First-principles data

According to DFT-r2SCAN, a neutral interstitial O atom (O_i) in triclinic LaCu2Zn10 (P-1, triclinic) (supercell size: 26 atoms) has a density of states within about 0.4 eV of the Fermi level of 0.307 states/eV per atom.
According to DFT (LDA), MnCu3Al6 (P3m1) has a density of states within about 0.4 eV of the Fermi level of 0.384 states/eV per atom, a spin polarisation near the Fermi level of -33.28 % and a largest spin moment on one atom of 1.213 μB.